Calculated properties

Tricarbonyl(1,3-cyclohexadiene)ruthenium adsorbed on a full inhibitor layer of trimethoxy(propyl)silane (bound by Si(nPr)(OMe)3 + H* → SiC5H13O2* + CH4O; 2.8 per nm²), less one molecule per cell, on amorphous SiO2 with 4.1 OH/nm² (1.45 nm² cell) was studied in transition-state theory on optB88-vdW//r2SCAN+rVV10 (remark: not checked against measurements; one patch of a glass that a learned potential made; the slab has a lower form; with estimated vibrations), where its Arrhenius activation energy of molecular desorption (250 °C) equals 0.86 eV, its log10 of the rate constant of molecular desorption in s⁻¹ (150 °C) equals 7.8, its log10 of the rate constant of molecular desorption in s⁻¹ (250 °C) equals 9.7 and its log10 of the rate constant of molecular desorption in s⁻¹ (350 °C) equals 11.1.